With DFT-PBE, we obtain for orthorhombic W$_{2}$TiVO$_{8}$(010) surface (space group Cmmm, No. 65) (6.9-Å-thick slab) (remark: doubtful) a mean distance to the nearest neighbour of 1.910 Å, a distance between the film's outermost nuclei of 6.866 Å and a shortest distance between two atoms of 1.802 Å.